Calculated properties

ωB97X-D3(BJ) run on activated complex in the gas-phase protolytic reaction RhCl₃ + (CH₃)₃CNH₂ → Rh((CH₃)₃CNH)Cl₂ + HCl, triplet path finished: H-Cl distance (forming bond) = 1.35 Å, H-Cl Mayer bond order (forming bond) = 0.81
ωB97X-D3(BJ) run on gas-phase TS for protolytic formation of SnClF₃ from SnCl₂F₂ and HF with release of HCl, singlet path finished: H-Cl distance (forming bond) = 1.49 Å, H-Cl Mayer bond order (forming bond) = 0.57